the elementary step MoOI* + * → MoO* + I* on Mo(321) was studied in r2SCAN+rVV10//rev-vdW-DF2 (remark: this method puts whole depositions too far uphill), where its energy change of the surface reaction, each species adsorbed on its own equals -0.05 eV.
Within r2SCAN+rVV10//rev-vdW-DF2, *CHCHCHCHC + *O → *CCHCHCHC + *OH on Ru(0001) (remark: not checked against measurements) is found to have an energy change of the surface reaction, each species adsorbed on its own of 0.36 eV.
The reaction O-H* + Ru(EtCp)2 → O-Ru(EtCp)* + EtCpH (Ru(EtCp)2 = bis(ethylcyclopentadienyl)ruthenium) at a full inhibitor layer of butyltrihydroxysilane (bound by Si(nBu)(OH)3 + H* → SiC4H11O2* + H2O; 2.8 per nm²) on a-SiO2 slab with 4.1 surface OH per nm² (1.45 nm² supercell) was studied in optB88-vdW//r2SCAN+rVV10 (remark: not checked against measurements; one patch of a glass that a learned potential made; the slab has a lower form), where its energy of the adsorbed products relative to the separated reactants equals 1.08 eV and its reaction energy from the separated reactants to the separated products equals 1.36 eV.